HSE06+D3 gives AlYAs2 (I-42d) a net magnetic moment of 0.0 μB per atom.

HSEsol gives Mg4B6O13 (I-43m) a net magnetic moment of 0.0 μB per atom.

r2SCAN meta-GGA gives GeSiSb2As2 (Pbam) a net magnetic moment of 0.0 μB per atom.

r2SCAN meta-GGA gives Eu2Ca3C3P2 (Pnma) a net magnetic moment of 1.4 μB per atom.

HSE06 hybrid DFT predicts that Ga2ZnHgLi2S6 (C2) has a net magnetic moment of 0.0 μB per atom.

r2SCAN+D4 predicts that ScGeSe3 (Cmc2_1) has a net magnetic moment of 0.0 μB per atom.

HSE06 hybrid DFT predicts that Ir2(SO4)3 (R-3) has a net magnetic moment of 0.0 μB per atom.

r2SCAN+U predicts that Bi3YO6 (I-42m) has a net magnetic moment of 0.0 μB per atom.